Crystal; Space group; Case; Functional; Theoretical energy gap [eV]
Y6Ga2Al; P-62m; -; HSE12s; 0.00
BiSb3S3Te3; Pm; sheet, 2 layers; HISS+SOC; 0.72